Computed values

| Compound | Space group | Method | Remark | Result | expt. |
|---|---|---|---|---|---|
| LiLa2CrO6 | P-1 | r2SCAN+U | - | VBM offset between the two spin channels 1.28 eV; width of the fully spin-polarized energy window above the CBM 0.87 eV | - |
| Ca8Rh2Sn | C2/m | r2SCAN | - | ΔH_f -0.36 eV atom⁻¹ | - |
| LaRhSe | P3m1 | r2SCAN | - | density of electronic states at ε_F 0.10 per eV per atom | - |
| RbK2LaCl6 | R3 | r2SCAN+rVV10 | - | hole effective mass in the ab plane 35 m_e | - |
| NiPt | P1 | r2SCAN | - | intraband plasma frequency 4.31 eV; r.m.s. Fermi speed 3.38 ×10⁵ m/s; ρλ 11.6 ×10⁻¹⁶ Ω m²; plasma frequency along the direction where it is lowest 4.02 eV; plasma frequency along the direction where it is highest 4.49 eV; product of bulk resistivity and mean free path (ρ_0λ) along the optimal axis 10.9 ×10⁻¹⁶ Ω m² | - |
| Rb2SrP2O7 | C2/c | r2SCAN | - | effective mass of electrons 0.49 m_e | - |
| MgIn6Cl8 | R-3 | HSE06 | - | calculated energy gap 3.10 eV | - |
| In2SeS | P3m1 | r2SCAN+rVV10 | - | energy spacing of the two uppermost valence bands 2.83 eV | - |
| La3Ge7 | Cmmm | r2SCAN | - | free-carrier plasma energy without interband screening 3.79 eV; lowest unscreened intraband plasma energy over electric-field directions 2.27 eV; lowest-energy plasmon 14.70 eV; localized surface plasmon resonance quality factor −ε_1/ε_2 at 633 nm 0.32; solar-weighted absorptance of an optically thick sample 36 %; visible light transmittance of a 10 nm film 27 % | - |
| Li2Mg(SeO3)2 | P-3 | r2SCAN+rVV10 | - | effective mass of electrons 1.40 m_e | - |
| Ba2ScPt4Ga3 | P-4m2 | r2SCAN | - | free-carrier plasma energy without interband screening 3.63 eV; lowest unscreened intraband plasma energy over electric-field directions 1.98 eV; lowest-energy plasmon 12.01 eV; localized surface plasmon resonance quality factor −ε_1/ε_2 at 633 nm 0.39; solar-weighted absorptance of an optically thick sample 42 %; visible light transmittance of a 10 nm film 37 % | - |
| Cs3CuCd2Cl9 | C2/m | r2SCAN+U+rVV10 | - | ΔH_f -1.65 eV atom⁻¹ | - |
| SrIr2Ga3 | Cmcm | r2SCAN | - | free-carrier plasma energy without interband screening 3.56 eV; lowest unscreened intraband plasma energy over electric-field directions 3.37 eV; lowest-energy plasmon 14.50 eV; localized surface plasmon resonance quality factor −ε_1/ε_2 at 633 nm 0.57; solar-weighted absorptance of an optically thick sample 41 %; visible light transmittance of a 10 nm film 40 % | - |
| RbAuS | Cmcm | r2SCAN+rVV10 | - | incompressibility 21 GPa | - |
| BaSn2I6 | R-3m | r2SCAN+rVV10 | - | effective mass of electrons 0.44 m_e | - |
| Y2HfIr4Ga3 | P-4m2 | r2SCAN | - | mean Y Bader volume 15.4 Å3; mean Hf Bader volume 14.3 Å3; mean Ir Bader volume 25.0 Å3; mean Ga Bader volume 14.1 Å3 | - |
| ZrNiPt2 | I4/mmm | r2SCAN | - | volume-normalized absorption cross section of a small nanosphere in water (400–700 nm) 8.5 μm²/μm³; volume-normalized absorption cross section of a small nanosphere in water (700–1350 nm) 5.0 μm²/μm³ | - |
| ScCuAu4Al2 | R-3m | r2SCAN | - | shear modulus of elasticity 30.8 GPa; Young modulus 84.7 GPa; Poisson's ratio ν 0.38; crystallographic density D_x 11.8 g/cm^3; bulk modulus (K) 101 GPa; elastic anisotropy index Aᵁ 3.1 | - |
| CH6Br3CaN3 | Pnma | r2SCAN+rVV10 | - | ⟨q_Bader⟩(Ca) 1.54 e; ⟨q_Bader⟩(C) 1.87 e; ⟨q_Bader⟩(N) -1.30 e; ⟨q_Bader⟩(H) 0.47 e; ⟨q_Bader⟩(Br) -0.78 e | - |
| BaRh(BO3)2 | R-3 | r2SCAN | - | effective mass of electrons 2.80 m_e | - |
| Ta2O5 (tantalum(V) oxide) | Cm | r2SCAN with spin–orbit coupling | - | r²SCAN energy gap with spin-orbit interaction 3.56 eV | Ta2O5 (phase not stated): band gap 4.0 eV (n-type) |
| K2Be2F7 | C2/m | HSE06 | - | maximum absolute local magnetic moment on F (atomic-sphere integration) 0.23 Bohr magnetons | - |
| Ta8N | P4_2/mnm | r2SCAN | - | stiffness coefficient c11 350 GPa; stiffness coefficient c12 142 GPa; stiffness coefficient c13 180 GPa; stiffness coefficient c33 320 GPa; stiffness coefficient c44 89.3 GPa; stiffness coefficient c66 64.5 GPa | - |
| Ba2ScTeO6 | Fm-3m | r2SCAN | - | volume-normalized absorption cross section of a small nanosphere in water (400–700 nm) 0.52 μm²/μm³; volume-normalized absorption cross section of a small nanosphere in water (700–1350 nm) 3.6 μm²/μm³ | - |
| SnS (tin(II) sulfide) | Amm2 | r2SCAN+rVV10 | - | electron occupation of the 5s subshell per tin atom 1.7; centre of gravity of the occupied Sn 5s states with respect to the Fermi energy -6.30 eV; electron occupation of the 5p subshell per tin atom 1.8; electron occupation of the 3p subshell per sulfur atom 4.6; centre of gravity of the occupied S 3p states with respect to the Fermi energy -3.57 eV | - |
| TlFeOsO6 | P312 | r2SCAN+U | - | imaginary dielectric function ε_2 (interband only) at 0.5 eV 13; imaginary dielectric function ε_2 (interband only) at 0.75 eV 9.7; imaginary dielectric function ε_2 (interband only) at 1 eV 5.5; imaginary dielectric function ε_2 (interband only) at 1.25 eV 3.3; imaginary dielectric function ε_2 (interband only) at 1.5 eV 5.3; imaginary dielectric function ε_2 (interband only) at 2 eV 6.4 | - |
| Sc8AsP3Se4 | R-3m | r2SCAN | - | worst-axis ρ_0λ 26.6 ×10⁻¹⁶ Ω m² | - |
| La3CoIn | P1 | r2SCAN | - | minimum lanthanum–cobalt bond distance d_min 2.23 Å; minimum cobalt–indium bond distance d_min 2.62 Å | - |
| Ti2PdPt | Cmmm | r2SCAN | - | density of electronic states at ε_F 0.70 per eV per atom | - |
| Sm2Co3Ga9 | Cmcm | r2SCAN | metallic, and in good metals electrons carry most of the heat | K/μ 1.61; longitudinal wave velocity 5.11 km s⁻¹; shear-wave speed c_s 2.98 km s⁻¹; v_m 3.30 km s⁻¹; θ_D 393 K; κ_L,min 0.98 W/m·K | - |
| Ba2InN | Cmcm | r2SCAN+rVV10 | - | ⟨q_Bader⟩(Ba) 1.21 e; ⟨q_Bader⟩(In) -0.65 e; ⟨q_Bader⟩(N) -1.77 e | - |
| C12H12AgK5N2O22S4 | P-1 | r2SCAN+rVV10 | - | mean S Bader volume 5.0 Å3 | - |